Simulation summary

Calculations on RuCl4(a) + SiH3(a) → RuCl3(a) + SiH3Cl(a) on a Ru(0001) surface with optB88-vdW//rev-vdW-DF2 (remark: the same calculation in rev-vdW-DF2 missed its lab check; only an estimate, as no saddle converged; a reactant or product has no intact minimum; further bonds break past the saddle) yield an energy barrier measured from the isolated adsorbed reactants of 1.28 eV. With r2SCAN + SOC, we obtain for costibite CoSbS [Pmn21] (r2SCAN structure, axes a < b < c) (remark: its Fermi surface is small, so slight doping could change this greatly; it has a gap, or nearly one, in some functional, so may be no metal) a G/A (ballistic) across (001) of 0.0133 ×10¹⁵ S/m², a G/A (ballistic) across (100) of 0.0161 ×10¹⁵ S/m², a G/A (ballistic) across (010) of 0.0118 ×10¹⁵ S/m², a G/A (ballistic) across (110) of 0.0151 ×10¹⁵ S/m², a G/A (ballistic) across (101) of 0.0155 ×10¹⁵ S/m² and a G/A (ballistic) across (011) of 0.0127 ×10¹⁵ S/m². With harmonic transition-state theory on RPBE//rev-vdW-DF2, we obtain for the reaction CH3NC(CH3)NCH2* → CH3CNCH3* + CH2N* on Al/Sc-terminated Al3Sc(111) a log10 of the forward rate constant in s⁻¹ at 200 °C of 1.2, a log10 of the forward rate constant in s⁻¹ at 300 °C of 3.1, a log10 of the forward rate constant in s⁻¹ at 400 °C of 4.4, a log10 of the reverse rate coefficient in s⁻¹ per surface site at 300 °C, for unit coverages of the reacting species of 2.1 and a log₁₀ of the surface reaction probability per collision from the gas phase at 300 °C of -1.4. Calculations on a Ga atom (in ClGa; bonded to Cl, and to 2 Ru of the surface) of reacted GaCl3 (split into ClGa (on Ru) and 2 × Cl (on Al and Ru)) on bare RuAl(110) (coverage 1.00 per nm²) with r2SCAN on r2SCAN+rVV10 geometries (remark: other products may be lower) yield a ground-state partial charge on Ga from Bader analysis of 0.68 e, a Bader charge of Ga with the core hole (hole charge included) of 0.58 e and a number of electrons gained by the adsorbate on core-hole formation from Bader analysis, which overestimates the charge transfer of 1.07. With r2SCAN + a wind-force scattering model, we obtain for the hop of a single Zr impurity into an adjacent Mo vacancy in Mo [Im-3m] (jump distance 2.73 Å, fractional displacement (0.5, 0.5, 0.5)) (remark: this method missed its lab check; its sign is often wrong in transition metals) an electron-wind coefficient K = Z*_wind ρ for current along the jump (negative for a push along the electron flow) of 72 micro-ohm cm. Calculations on the reaction C2H2* → 2 CH* on Si-terminated Mo5Si3(110) with rev-vdW-DF2 (remark: this method missed its lab check) yield a transition-state energy relative to the adsorbed reactant of 1.57 eV and a saddle-point energy with respect to the gaseous reactant of -1.15 eV. Calculations on the band of the skeletal bend at Al bonded to four N (mixed with the antisymmetric Al-N stretch of N bonded to three Al and Si; skeletal bend at Si bonded to three C and N; the lower in wavenumber of 2 such; one mode per cell) at the reacting site after the step SiMe3(NMe2) → SiMe3* + NMe2* on bare AlN(10-10) (cell area 0.9 nm²) with PBEsol (remark: not checked against measurements; the product may have lower forms; rough, from few k-points) yield a sum of the two in-plane components of the infrared intensity per cell of 270 km/mol. With r2SCAN-D4//ωB97X-D3(BJ), we obtain for the gas-phase dissociative electron attachment e⁻ + styrene → Ph + C2H3⁻ (remark: not checked against measurements) a 0 K thermochemical threshold energy of 4.13 eV. With r2SCAN ΔSCF on r2SCAN+rVV10 geometries, we obtain for an O atom (in OH; bonded to H, and to Si of the surface; donating an H bond to O) of reacted H2O2 (split into 2 × OH (on Si)) on OH/H-terminated Si(100)-(2×1) (one of each per dimer, all OH on the same side of the dimer row) (adsorption density 0.85 nm⁻²) (remark: not checked against measurements; other products may be lower) a chemical shift ΔEb of the O 1s photoelectron line, referred to O attached to H and a second O in gas-phase H2O2 of -4.26 eV, an initial-state part of the O 1s shift (relative to O bonded to H and O in gaseous H2O2) of -1.79 eV and a final-state (screening) part of the O 1s shift (relative to O bonded to H and O in gaseous H2O2) of -2.47 eV. Calculations on a β-Ga2O3(001) slab in vacuum (6 cation layers, bulk space group C2/m) (2×1 slab supercell, top and bottom each binding 5 H2O per 37 Å² cell, (hkl) in the 12.2 × 3.0 × 5.8 Å setting) with r2SCAN+rVV10 (remark: not checked against measurements) yield a relative change in interlayer spacing from the bulk value for cation layers 1 and 2 (layer 1 at the surface, mean of the two faces) of 0.2 %, a relative change in interlayer spacing from the bulk value for cation layers 2 and 3 (layer 1 at the surface, mean of the two faces) of 0.0 % and a relative change in interlayer spacing from the bulk value for cation layers 3 and 4 (layer 1 at the surface, mean of the two faces) of -0.2 %. With ωB97M-V/SMD//B3LYP-D4 with no outer waters, we obtain for the aqueous-phase ligand exchange between [Ru(OH)4(H2O)2] and HF yielding [RuF(OH)3(H2O)2] + H2O (remark: not checked against measurements, and ωB97M-V/SMD's mean absolute error on binding constants is 8.1 log units) a logarithm of the equilibrium constant (log_10 K) at 25 °C of 7.7 and a standard reaction Gibbs energy at 25 °C of -44.0 kJ mol⁻¹. With LC-ωPBE, we obtain for a Si dangling bond (backed by two O and one Ge) near the interface of SiO2 on Ge(001) (1.1 Å into the amorphous SiO2 from interface 2, total charge 0, reaction: Si• + H2O → Si-OH + H) (remark: one path at one site in one model; the bonds that change differ from those named; the released atom ends up bonded, not free; an end point may not be fully relaxed; the path dips below its end; not checked against measurements) a relative energy of the final state (zero: separated neutral dangling bond and H2O gas molecule) of -0.58 eV.